| Compound | Symmetry | System | Functional | Remark | Energy relative to the ordered Fm-3m structure [meV/atom] |
|---|---|---|---|---|---|
| Au1 Ru1 Sc2 | No. 123 | - | PET-OMAD-S (machine-learned potential) | - | -74.42 |
| NiTaF6 | P4/mmm | P4/mmm order with 67% unlike pairs | PBEsol+U | doubtful | 158.5 |
| Fe1 In1 Rh2 | No. 221 | - | SOGGA | doubtful: it includes the strain energy of another functional's geometry | -8.750 |
| barium magnesium tungstate | No. 123 | P4/mmm atomic arrangement with 33% mixed pairs | TM | - | 200.1 |
| Al1 O6 Pb2 Ta1 | No. 123 | P4/mmm atomic arrangement with 33% mixed pairs | DFT (r2SCAN) | - | 10.27 |
| cesium sodium scandium chloride | No. 123 | P4/mmm atomic arrangement with 33% mixed pairs | TPSS | doubtful: it includes the strain energy of another functional's geometry | 90.05 |
| caesium silver bismuth chloride | No. 123 | P4/mmm atomic arrangement with 33% mixed pairs | DFT (PBEsol) | - | 56.77 |
| Cu1 Pt6 Sb1 | No. 123 | P4/mmm atomic arrangement with 67% mixed pairs | MACE-MPA-0 (machine-learned potential) | - | -9.698 |
| Ba2 Cr1 O6 U1 | No. 123 | P4/mmm atomic arrangement with 33% mixed pairs | MACE-MPA-0 (machine-learned potential) | - | 68.27 |
| Co6 Ni1 Ti1 | No. 123 | P4/mmm atomic arrangement with 67% mixed pairs | N12 | doubtful: it includes the strain energy of another functional's geometry | -10.38 |
| In1 Pt2 Zr1 | No. 221 | - | r2SCAN+SOC | doubtful: it includes the strain energy of another functional's geometry | 45.46 |
| TaTiW2 | P42/mmc | - | hybrid DFT (HSE06) | doubtful: it includes the strain energy of another functional's geometry | 11.14 |